First-principles data

Within r²SCAN, tetragonal dipotassium tetrabromopalladate in P4/mmm is found to have a mean electron mass of 0.82 m_e.